Calculated properties

Compound & Symmetry & Case & Method & Remark & Result \\
\hline
hexagonal cadmium(II) sulfide (CdS) & No. 186 & Sc replacing Cd at the I$_{2}$ fault, (0001) plane,, charge +1 & r2SCAN & - & net atomic charge of Sc from Bader analysis, site nearest the fault plane 1.86 e; d$_{NN}$(Sc), site closest to fault plane 2.465 Å; net atomic charge of Sc from Bader analysis, far from the fault 1.86 e; nearest-neighbor distance of Sc far from the fault 2.466 Å \\
cubic scandium(III) oxide & No. 206 & fluorine substituting for oxygen complexed with hydrogen at an interstitial site (F$_{O}$–H$_{i}$), charge 0 & r2SCAN & - & QTAIM charge of a single Sc atom 0.5 Å away from the defect centre 2.03 e; QTAIM charge of a single O atom 1.7 Å away from the defect centre -1.36 e; QTAIM charge of a single O atom 2.1 Å away from the defect centre -1.37 e; QTAIM charge of a single O atom 2.6 Å away from the defect centre -1.35 e; QTAIM charge of a single Sc atom 3.3 Å away from the defect centre 2.06 e; QTAIM charge of a single Sc atom 3.4 Å away from the defect centre 2.08 e \\
hexagonal gallium(III) nitride (GaN) & No. 186 & Sc_Ga at the (11-20) prismatic stacking fault, with a shift of 1/2[1-101], charge 0 & r2SCAN & - & net atomic charge of Sc from Bader analysis, site nearest the fault plane 1.90 e; d$_{NN}$(Sc), site closest to fault plane 2.051 Å; net atomic charge of Sc from Bader analysis, far from the fault 1.90 e; nearest-neighbor distance of Sc far from the fault 2.056 Å; defect relaxation volume away from the fault, in the bulk-like region 5.7 Å^3 \\
Sc atom dissolved interstitially in amorphous Al$_{2}$O$_{3}$ & - & charge +1, mean over cells' lowest sites & r2SCAN & a learned potential made the glass; charge or spin leaves the guest in some cells & Bader charge of Sc 2.06 e; net spin moment 0 Bohr magnetons \\
single Sc atom on freestanding monolayer 1H-WSe$_{2}$ with a V_W defect & - & where it lands from above & r²SCAN+rVV10 & - & Bader charge of Sc 1.63 e; Hirshfeld spin moment of Sc 0.07 Bohr magnetons; net spin moment 3 Bohr magnetons; d$_{min}$(Sc–Se) 2.44 Å \\
cubic ruthenium monoaluminide (RuAl) & No. 221 & Sc substituting for Al at the (110) antiphase boundary, with a shift of 1/2[1-11], after sliding sideways from the ideal structure & r2SCAN & - & net atomic charge of Sc from Bader analysis, site nearest the fault plane 1.47 e; d$_{NN}$(Sc), site closest to fault plane 2.608 Å; net atomic charge of Sc from Bader analysis, far from the fault 1.51 e; nearest-neighbor distance of Sc far from the fault 2.653 Å; defect relaxation volume away from the fault, in the bulk-like region 6.2 Å^3 \\
cubic elemental silver (Ag) & No. 225 & Ag-site Sc at the (111) ISF & r²SCAN (VASP) & - & net atomic charge of Sc from Bader analysis, site nearest the fault plane 1.6 e; distance from Sc on the site closest to the fault plane to its nearest Ag neighbor 2.921 Å; Sc off-site displacement (site nearest the fault plane) 0.00 Å; net atomic charge of Sc from Bader analysis, far from the fault 1.6 e; smallest scandium–silver separation well away from the fault 2.919 Å; off-center displacement of Sc far from the fault 0.00 Å \\
cubic platinum (Pt) & No. 225 & Sc replacing Pt at the peak of the γ-surface path for a 1/6[11-2] displacement on (111) & r2SCAN & - & net atomic charge of Sc from Bader analysis, site nearest the fault plane 1.71 e; d$_{NN}$(Sc), site closest to fault plane 2.76 Å; net atomic charge of Sc from Bader analysis, far from the fault 1.70 e; nearest-neighbor distance of Sc far from the fault 2.77 Å; defect relaxation volume away from the fault, in the bulk-like region 2.0 Å^3 \\
one Sc atom on free-standing pristine graphene & - & where it lands & r²SCAN+rVV10 & - & Bader charge of Sc 0.93 e; d$_{min}$(Sc–C) 2.44 Å \\
cubic gallium(III) antimonide (GaSb) & No. 216 & Ga-site Sc at the (111) ISF, charge 0 & r2SCAN & - & net atomic charge of Sc from Bader analysis, site nearest the fault plane 1.58 e; d$_{NN}$(Sc), site closest to fault plane 2.81 Å; net atomic charge of Sc from Bader analysis, far from the fault 1.58 e; nearest-neighbor distance of Sc far from the fault 2.805 Å; defect relaxation volume away from the fault, in the bulk-like region 15.4 Å^3 \\
one Sc atom on free-standing pristine monolayer GaS & - & where it lands & r²SCAN+rVV10 & - & Bader charge of Sc 0.97 e; Hirshfeld spin moment of Sc 1.65 Bohr magnetons; net spin moment 3 Bohr magnetons; d$_{min}$(Sc–S) 2.62 Å; d$_{min}$(Sc–Ga) 2.99 Å \\
cubic IrAl & No. 221 & Sc substituting for Ir at the (110) antiphase boundary, with a shift of 1/2[1-11], after sliding sideways from the ideal structure & r2SCAN & - & net atomic charge of Sc from Bader analysis, site nearest the fault plane 1.48 e; d$_{NN}$(Sc), site closest to fault plane 2.717 Å; net atomic charge of Sc from Bader analysis, far from the fault 1.42 e; nearest-neighbor distance of Sc far from the fault 2.698 Å; defect relaxation volume away from the fault, in the bulk-like region 8.1 Å^3 \\